DFT results

With r2SCAN, we obtain for monoclinic silver magnesium zinc fluoride (AgMgZnF6) in No. 15 a K/G of 2.73, a longitudinal elastic wave velocity (v_l) of 4.90 km/s, a shear wave velocity of 2.43 km/s, an average sound velocity of 2.73 km/s, a θ_D of 350 K and a minimum phonon thermal conductivity of 1.0 W m⁻¹ K⁻¹. With r2SCAN, we obtain for tetragonal Mg3Ga2Sn intermetallic in No. 123 (remark: metallic, and in good metals electrons carry most of the heat) a K/G of 3.10, a longitudinal elastic wave velocity (v_l) of 4.07 km/s, a shear wave velocity of 1.93 km/s, an average sound velocity of 2.17 km/s, a θ_D of 237 K and a minimum phonon thermal conductivity of 0.59 W m⁻¹ K⁻¹. With r2SCAN+rVV10, we obtain for rhombohedral zinc platinum oxide (ZnPt3O8) in No. 166 (remark: metallic, and in good metals electrons carry most of the heat) a K/G of 2.02, a longitudinal elastic wave velocity (v_l) of 3.93 km/s, a shear wave velocity of 2.15 km/s, an average sound velocity of 2.39 km/s, a θ_D of 315 K and a minimum phonon thermal conductivity of 0.89 W m⁻¹ K⁻¹. Calculations on CaZrSb2 in R-3m with r2SCAN+rVV10 (remark: metallic, and in good metals electrons carry most of the heat) yield a K/G of 1.77, a longitudinal elastic wave velocity (v_l) of 4.38 km/s, a shear wave velocity of 2.49 km/s, an average sound velocity of 2.76 km/s, a θ_D of 271 K and a minimum phonon thermal conductivity of 0.57 W m⁻¹ K⁻¹.